The (001) face of Ni₂PdSb₄ in C2/m (5.3 Å slab) was studied in PBE (remark: doubtful: it includes the strain energy of another functional's geometry), where its specific surface energy equals 0.17 J/m². Within PBEsol, a (110) thin film of cobalt disilicide (ca. 11 Å thick, outermost silicon exchanged for platinum) is found to have a density of states within about 0.2 eV of the Fermi energy of 0.641 states/eV per atom. Within LDA, θ-CuGa₂ is found to have a density of states within about 0.4 eV of the Fermi energy of 0.255 states/eV per atom. Within PBEsol, rutile VO2 in P42/mnm is found to have a ΔH_f of -2.44 eV atom⁻¹. Measurements on VO2 (P42/mnm) find a formation enthalpy of -713 kJ/mol (tetragonal).